CH3C(CH)CC(CH2)CH3 on the (10-11) surface of ruthenium by RPBE//rev-vdW-DF2 (remark: the same calculation in rev-vdW-DF2 missed its lab check) → ΔE_form (ref. CH4(g) and H2(g)) 6.82 eV